Calculated properties

When a neutral nitrogen vacancy defect (next to 1 Ga and 3 In) in ScIn3GaN5 in R3m, No. 160 (supercell of 30 atoms) is calculated with r2SCAN (remark: doubtful), the total spin magnetic moment of the cell is 0.125 μB and the maximum atom-resolved spin moment is 0.014 μB. We ran SOGGA on a neutral gold vacancy defect in Cs4AuBr3 in Cmmm, No. 65 (supercell of 32 atoms) and found that its total spin magnetic moment of the cell is 1.003 μB and its maximum atom-resolved spin moment is 0.009 μB. When a substitutional tin impurity at the phosphorus site (site 3 of 4) in In2NP in P3m1, No. 156 (25% Sn doping) is calculated with r2SCAN (remark: doubtful), the total spin magnetic moment of the cell is 0.181 μB and the maximum atom-resolved spin moment is 0.065 μB. We ran N12 on Ni substituting for Sc in thortveitite (Sc2Si2O7) in C2/m (1 in 6) and found that its total spin magnetic moment of the cell is 1 μB and its maximum atom-resolved spin moment is 0.740 μB. When a neutral oxygen vacancy defect (site 2 of 3) in double perovskite LiLa2ReO6 (supercell of 40 atoms) is calculated with r2SCAN (remark: doubtful), the total spin magnetic moment of the cell is 10 μB. When a substitutional rhodium impurity at the tin site in rock-salt SnTe (sublattice concentration 1/16) is calculated with PBEsol (remark: doubtful), the total spin magnetic moment of the cell is 1.003 μB. We ran r2SCAN on a substitutional silicon impurity at the nickel site in NiO in R-3m, No. 166 (sublattice concentration 1/14) (remark: doubtful) and found that its total spin magnetic moment of the cell is 0.158 μB and its maximum atom-resolved spin moment is 1.590 μB. We ran vdW-DF2 on a neutral germanium vacancy defect (site 2 of 2) in Rb3KZn2Ge2 in Pm, No. 6 (supercell of 32 atoms) and found that its total spin magnetic moment of the cell is 0.093 μB and its maximum atom-resolved spin moment is 0.003 μB. We ran TASK on a neutral arsenic vacancy defect (site 4 of 5) in InAl7PAs7 in Cm, No. 8 (supercell of 32 atoms) (remark: doubtful) and found that its total spin magnetic moment of the cell is 0.999 μB. When a neutral N vacancy in BaCeN2 in P63/mmc (32-atom cell) is calculated with PBEsol (remark: doubtful: the moment doesn't fit the electron count, so bands are partly filled on this k-mesh), the total spin magnetic moment of the cell is 0.501 μB and the maximum atom-resolved spin moment is 0.061 μB. When a neutral F interstitial in Na5HCl4 in I4/mmm (30-atom cell) is calculated with PBEsol+D3(BJ) (remark: doubtful), the total spin magnetic moment of the cell is 0.180 μB and the maximum atom-resolved spin moment is 0.059 μB. We ran LDA on a neutral antimony vacancy defect in SrSbO2Cl in Cmcm, No. 63 (supercell of 30 atoms) and found that its total spin magnetic moment of the cell is 0.945 μB and its maximum atom-resolved spin moment is 0.059 μB. We ran WC on a neutral bromine vacancy defect (site 2 of 3) in Li2TlMnBr6 in P-1, No. 2 (supercell of 30 atoms) and found that its total spin magnetic moment of the cell is 13 μB and its maximum atom-resolved spin moment is 4.069 μB. When a substitutional phosphorus impurity at the titanium site in Ruddlesden–Popper Sr3Ti2O7 (sublattice concentration 1/8) is calculated with B1WC (remark: doubtful), the total spin magnetic moment of the cell is 0.000 μB and the maximum atom-resolved spin moment is 0.000 μB. We ran LDA on a neutral aluminum vacancy defect (site 2 of 2) in InAl3N4 in Amm2, No. 38 (supercell of 32 atoms) and found that its total spin magnetic moment of the cell is 3 μB and its maximum atom-resolved spin moment is 0.773 μB. When a substitutional tin impurity at the arsenic site (site 1 of 2) in In2Al2PAs3 in Amm2, No. 38 (sublattice concentration 1/12) is calculated with TASK, the total spin magnetic moment of the cell is 0.926 μB and the maximum atom-resolved spin moment is 0.219 μB. We ran r2SCAN on a substitutional silicon impurity at the oxygen site (6-fold site) in hexagonal La2O3 in P-3m1, No. 164 (5.56% Si doping) and found that its total spin magnetic moment of the cell is 2 μB. When a neutral barium vacancy defect (site 2 of 2) in Ba3HfFe2O9 in P-3m1, No. 164 (supercell of 30 atoms) is calculated with r2SCAN, the total spin magnetic moment of the cell is 14 μB and the maximum atom-resolved spin moment is 3.267 μB. We ran r2SCAN on a substitutional bismuth impurity at the silver site in delafossite AgGaO2 in R-3m, No. 166 (sublattice concentration 1/13) and found that its total spin magnetic moment of the cell is 2 μB. When neutral gallium on the nickel site in NiGaAlO4 in Imma, No. 74 (supercell of 28 atoms) is calculated with LDA (remark: not the ground state), the total spin magnetic moment of the cell is 5.042 μB and the maximum atom-resolved spin moment is 1.375 μB. When V4O9Br in P1, No. 1 (long dopant–dopant distance) is calculated with PBEsol, the total spin magnetic moment of the cell is 2 μB and the maximum atom-resolved spin moment is 0.358 μB. We ran TASK on a substitutional gallium impurity at the niobium site in double perovskite Sr2AlNbO6 (sublattice concentration 1/4) (remark: doubtful) and found that its total spin magnetic moment of the cell is 1.996 μB. When a neutral germanium vacancy defect (4-fold site) in HfGe4SiN8 in R3m, No. 160 (supercell of 28 atoms) is calculated with AM05 (remark: doubtful), the total spin magnetic moment of the cell is 0.313 μB and the maximum atom-resolved spin moment is 0.136 μB. We ran r2SCAN+D3(BJ) on a substitutional antimony impurity at the sulfur site (site 2 of 2) in SeS in P2_12_12_1, No. 19 (sublattice concentration 1/16) and found that its total spin magnetic moment of the cell is 1 μB and its maximum atom-resolved spin moment is 0.277 μB.